First-principles data

When Ir2TiV5 (space group P-4m2) is calculated with DFT (r2SCAN), the shear modulus is 121 GPa, the Young's modulus is 311 GPa, the Poisson ratio is 0.29, the density is 10.4 g/cm³, the hydrostatic bulk modulus is 242 GPa and the universal anisotropy index is 0.23.
We ran DFT (r2SCAN) on CuHfRh (space group Cmcm) and found that its shear modulus is 56.9 GPa, its Young's modulus is 154 GPa, its Poisson ratio is 0.36, its density is 12.1 g/cm³, its hydrostatic bulk modulus is 178 GPa and its universal anisotropy index is 0.23.